According to r2SCAN+rVV10, amorphous Si94Zr6 oxynitride with 28% N (remark: a learned potential made the glass) has an electronic dielectric constant of 2.78 and a static dielectric constant of 5.52. According to r2SCAN meta-GGA, a K interstitial defect (Kᵢ) in amorphous La₂Si₂O₇ (site average, Fermi energy at the valence-band edge, relative to body-centred cubic potassium) (remark: the same calculation in HSE06 failed its lab check; a learned potential made the glass) has a formation energy (charge +1) of -3.48 eV and a formation energy (charge 0) of 0.62 eV.